## tetragonal Ag<sub>2</sub>AlGaTe<sub>4</sub> (I-4, No. 82), neutral Al vacancy, supercell size: 32 atoms, reference: pure elements
r²SCAN+D3(BJ) results
remark: doubtful: it includes the strain energy of another functional's geometry
formation energy: 3.22 eV

## delafossite silver aluminium oxide (R-3m, No. 166), neutral Ag vacancy, supercell size: 28 atoms, reference: pure elements
DFT-PBE results
formation energy: 1.15 eV

## Ge3Si3N8 (R3), neutral N vacancy (next to 3 Ge), 28-atom cell, from the pure elements
PET-OMat-S (machine-learned potential) results
formation energy: 2.04 eV

## rutile GeO2 (P42/mnm), neutral Ge vacancy, 24-atom cell, O-rich
DFT (LDA) results
remark: doubtful: it includes the strain energy of another functional's geometry
formation energy: 6.08 eV

## rhombohedral strontium disilicide (R-3m, No. 166), neutral Sr vacancy, 36-atom host supercell, Si-rich regime
vdW-DF-C09 results
formation energy: 1.55 eV

## rhombohedral MgZnSiGeO<sub>6</sub> (R3, No. 146), neutral Ge vacancy, supercell size: 40 atoms, reference: pure elements
DFT-PBE results
formation energy: 9.53 eV

## BiIn<sub>2</sub>SbTe<sub>6</sub>, neutral In vacancy (site 2 of 2) in a sheet, supercell size: 20 atoms, reference: pure elements
PBEsol+D3(BJ) results
remark: doubtful: it includes the strain energy of another functional's geometry
formation energy: 1.45 eV

## hexagonal ordered Sn<sub>1.5</sub>Ge<sub>1.5</sub>N<sub>4</sub> (P-6, No. 174), neutral N vacancy (next to 2 Ge and 1 Sn), supercell size: 28 atoms, reference: pure elements
optB88-vdW results
formation energy: 1.39 eV

## skutterudite cobalt triphosphide, neutral Co vacancy, 32-atom host supercell, Co-rich regime
PET-OMat-S (machine-learned potential) results
formation energy: 4.87 eV

## TaSi5Ge6 (P-4m2), neutral Ta interstitial, 24-atom cell, from the pure elements
DFT-PBEsol results
formation energy: -0.58 eV

## rhombohedral Sb<sub>2</sub>Se<sub>2</sub>Te (R3m, No. 160), neutral Se vacancy (6-fold site), supercell size: 35 atoms, reference: pure elements
optB88-vdW results
remark: doubtful: it includes the strain energy of another functional's geometry
formation energy: 1.43 eV

## CuPt-ordered InAlP2 (R3m), neutral In vacancy, 28-atom cell, from the pure elements
SevenNet-0 (machine-learned potential) results
formation energy: 2.39 eV

## Ga2AlAs3 (Cm), neutral As vacancy (next to 1 Al and 3 Ga), under -1% of biaxial strain in the (001) plane, 30-atom cell, from the pure elements
PET-OMat-S (machine-learned potential) results
formation energy: 2.94 eV

## ZrHfS2Se2 (P-3m1), neutral Zr-on-Hf antisite, 24-atom cell, from the pure elements
PBE+D3(BJ) results
formation energy: -0.03 eV

## Ge2SiN4 (Cc), neutral Si vacancy, 28-atom cell, from the pure elements
RPBE results
remark: doubtful: it includes the strain energy of another functional's geometry
formation energy: 9.18 eV

## rhombohedral ordered Sn<sub>0.1</sub>Ge<sub>0.9</sub> (R3m, No. 160), neutral Sn antisite on the Ge site (site 3 of 9), 30-atom host supercell, Sn-rich regime
DFT-PBE results
remark: doubtful: it includes the strain energy of another functional's geometry
formation energy: 0.41 eV

## Cu (Fm-3m), neutral Cu vacancy, 27-atom cell, from the pure elements
DFT-PBE results
formation energy: 0.92 eV
measured: Cu (Fm-3m): vacancy formation energy = 1.28 eV (monovacancy)

## CdZn5O6 (R3), neutral O vacancy (site 1 of 4), 24-atom cell, from the pure elements
DFT-PBE results
remark: doubtful: it includes the strain energy of another functional's geometry
formation energy: 3.68 eV

## monoclinic HfSnGe<sub>2</sub>O<sub>8</sub> (C2, No. 5), neutral Ge vacancy (site 1 of 2), supercell size: 24 atoms, reference: pure elements
DFT-PBEsol results
remark: doubtful: it relaxed to a cell whose proportions differ from the given one's by over 8%
formation energy: 10.83 eV

## tetragonal Zr<sub>2</sub>GeSiO<sub>8</sub> (I-4, No. 82), neutral Zr vacancy (site 2 of 2), supercell size: 24 atoms, reference: pure elements
DFT-PBEsol results
formation energy: 17.18 eV

## orthorhombic Mg<sub>14</sub>SnSb (Amm2, No. 38), neutral Sb antisite on the Mg site (site 4 of 7), supercell size: 32 atoms, reference: pure elements
DFT (LDA) results
remark: doubtful: it includes the strain energy of another functional's geometry
formation energy: -0.41 eV

## BaSrTi2O6 (R3m), neutral Ti vacancy (site 1 of 2), 30-atom cell, from the pure elements
MACE-MPA-0 (machine-learned potential) results
formation energy: 13.52 eV

## In3GaAs2Sb2 (P-4m2), neutral Ga-on-In antisite (next to 4 As), 32-atom cell, from the pure elements
DFT-PBE results
formation energy: -0.01 eV

## rhombohedral LaYAl<sub>2</sub>O<sub>6</sub> (R32, No. 155), neutral Al antisite on the La site, supercell size: 40 atoms, reference: pure elements
DFT-PBEsol results
formation energy: 4.58 eV

## wurtzite aluminium nitride, neutral Al vacancy, 36-atom host supercell, N-rich regime
SevenNet-0+D3(BJ) (machine-learned potential) results
formation energy: 6.87 eV

## 2H-tungsten(IV) selenide, neutral Se vacancy, 24-atom host supercell, W-rich regime
SevenNet-0+D3(BJ) (machine-learned potential) results
formation energy: 2.18 eV

## trigonal ordered Mg<sub>0.5</sub>Cd<sub>0.5</sub>S (P3m1, No. 156), neutral S self-interstitial, supercell size: 36 atoms, reference: pure elements
PW91 results
remark: doubtful: it includes the strain energy of another functional's geometry
formation energy: 1.94 eV

## Ti4Si3Ge (P2/m), neutral Ge-on-Si antisite (site 3 of 3), 32-atom cell, from the pure elements
DFT-PBEsol results
formation energy: 0.19 eV

## orthorhombic RhIrO<sub>4</sub> (Cmmm, No. 65), neutral O vacancy (next to 2 Ir and 1 Rh), supercell size: 24 atoms, reference: pure elements
DFT-PBE results
formation energy: 3.00 eV

## monoclinic CaZnF<sub>4</sub> (C2/c, No. 15), neutral Zn vacancy, supercell size: 24 atoms, reference: pure elements
DFT-r2SCAN results
formation energy: 9.23 eV

## monoclinic Na<sub>2</sub>Au<sub>2</sub>PbGe (Cm, No. 8), neutral Na vacancy (site 2 of 2), supercell size: 24 atoms, reference: pure elements
DFT-r2SCAN results
remark: doubtful: it includes the strain energy of another functional's geometry
formation energy: 1.55 eV

## hexagonal TaMoSe<sub>4</sub> (P-6m2, No. 187), neutral Se antisite on the Mo site, supercell size: 24 atoms, reference: pure elements
optB88-vdW results
remark: doubtful: it includes the strain energy of another functional's geometry
formation energy: 4.87 eV